Simulation summary

tetragonal tantalum nickel germanide (Ta₄NiGe) (space group I422); r2SCAN; shortest Ni–Ge bond length: 2.50 angstrom; shortest Ta–Ni bond length: 2.66 angstrom
KTlHg2F8 (space group P2/m); r2SCAN; shortest Hg–F bond length: 2.08 angstrom; shortest Tl–F bond length: 2.12 angstrom; shortest K–F bond length: 2.60 angstrom
hexagonal lanthanum manganese antimonide (La₆MnSb₂) (space group P6̄2m); r2SCAN+rVV10; shortest La–Mn bond length: 3.10 angstrom; shortest La–Sb bond length: 3.34 angstrom
Rb4CuSb2Cl12 (space group C2/m); r2SCAN+rVV10; shortest Cu–Cl bond length: 2.33 angstrom; shortest Sb–Cl bond length: 2.47 angstrom; shortest Rb–Cl bond length: 3.44 angstrom
orthorhombic barium palladium selenide (BaPdSe₂) (space group Cmcm); r2SCAN+rVV10; shortest Pd–Se bond length: 2.49 angstrom; shortest Ba–Se bond length: 3.25 angstrom
tetragonal barium copper plutonium oxide (Ba₂CuPuO₆) (space group I4/m); r2SCAN; shortest Pu–O bond length: 1.95 angstrom; shortest Cu–O bond length: 1.97 angstrom; shortest Ba–O bond length: 2.88 angstrom
Pd3CuZn12 (space group P4/mmm); r2SCAN; shortest Cu–Zn bond length: 2.64 angstrom; nearest-neighbour spacing d(Zn–Zn): 2.64 angstrom; shortest Pd–Zn bond length: 2.68 angstrom
Li2VPN4 (space group I-4); r2SCAN; shortest P–N bond length: 1.64 angstrom; shortest V–N bond length: 1.80 angstrom; shortest Li–N bond length: 2.10 angstrom